Computed values

crystal  case  theory  remark  result
yttrium–molybdenum neutral-atom pair in isolation  unrestricted formalism, lowest electronic state obtained  scalar-relativistic LDA  unlike r2SCAN's  net unpaired electron count at an internuclear distance of 0.35 Å 3
SiClI3 adsorbed on Ni/Si-terminated NiSi(111)  -  rev-vdW-DF2  this method missed its lab check  E_ads (negative if bound) -0.76 eV; E_form using HCl, SiH4, HI and H2 gases as references -3.52 eV
gas-phase reaction SnCl4(SMe2) → SnCl4 + Me2S  -  a collision-limit estimate on r2SCAN-D4//PBE0-D3(BJ)  not checked against measurements  log10 of the upper-bound first-order rate constant (s⁻¹) in the high-pressure limit at 200 °C 11.9; log10 of the upper-bound first-order rate constant (s⁻¹) in the high-pressure limit at 300 °C 12.9
OH-terminated α-cristobalite SiO2(101) with 4.9 single Si-OH groups per nm²  band of the antisymmetric C-H stretch of CH3 bonded to C (2 modes per cell) at the reacting site after the step O-H* + Ru(EtCp)(dmpd) → O-Ru(EtCp)* + Hdmpd (dmpd = 2,4-dimethylpentadienyl), A_cell = 1.6 nm²  rev-vdW-DF2  such values missed their lab check in r2SCAN+rVV10; the product may have lower forms  harmonic vibrational frequency (intensity-weighted average) 3012 cm^-1